First-principles data

We ran DFT (PBE) on VNbC in P3m1, no. 156 and found that its electronic DOS in a window of about ±0.2 eV centered on the Fermi energy is 0.572 states/eV per atom and its average band velocity magnitude at E_F is 2.332 10⁵ m/s. We ran DFT-LDA on NbWS3Se in P3m1 (+2% biaxial strain in the (0001) plane) and found that its electronic DOS in a window of about ±0.2 eV centered on the Fermi energy is 0.472 states/eV per atom. We ran DFT (PBEsol) on GeTiCSn in Pmm2 and found that its electronic DOS in a window of about ±0.2 eV centered on the Fermi energy is 0.627 states/eV per atom and its average band velocity magnitude at E_F is 3.778 10⁵ m/s. When rhombohedral Sb is calculated with r2SCAN meta-GGA (remark: doubtful), the electronic DOS in a window of about ±0.2 eV centered on the Fermi energy is 0.052 states/eV per atom. We ran r2SCAN meta-GGA on NiPtMn in P3m1, no. 156 (using the MnFeNi cell parameters) and found that its electronic DOS in a window of about ±0.2 eV centered on the Fermi energy is 1.161 states/eV per atom and its average band velocity magnitude at E_F is 3.598 10⁵ m/s. When body-centered cubic V is calculated with DFT (PBE), the electronic DOS in a window of about ±0.2 eV centered on the Fermi energy is 1.804 states/eV per atom, the average band velocity magnitude at E_F is 3.855 10⁵ m/s, the ħω_p (directional average) is 8.009 eV and the product of resistivity and electron mean free path, averaged over directions is 3.510 10⁻¹⁶ Ω m². In the lab, it shows a plasma energy of 5.29 eV (from infrared Drude fit, optical). When LiSb in P4/mmm, no. 123 is calculated with vdW-DF, the electronic DOS in a window of about ±0.2 eV centered on the Fermi energy is 0.347 states/eV per atom, the average band velocity magnitude at E_F is 11.95 10⁵ m/s, the shear modulus (VRH average) is 11.12 GPa, the aggregate Young's modulus Y (VRH) is 30.30 GPa, the C11 is 95.64 GPa and the C12 is 7.44 GPa. When Au₂MnLa in P4/mmm, no. 123 (ε_biax = +2% in the (001) plane) is calculated with DFT (PBEsol), the electronic DOS in a window of about ±0.2 eV centered on the Fermi energy is 0.714 states/eV per atom, the average band velocity magnitude at E_F is 4.109 10⁵ m/s, the near-E_F spin polarization is -33.90 %, the maximum spin magnetic moment on a single atom is 3.946 μB, the strain energy E_s is 4.974 meV atom⁻¹ and the ⟨σ_∥⟩ (tension positive) is 1.691 GPa.